formula, symmetry, method, computed direct gap Eg^dir [eV]
Cs2CuAs, Cmcm, DFT (r2SCAN), 1.39
SrGe2O, P6_3mc, hybrid DFT (HSE06), 1.29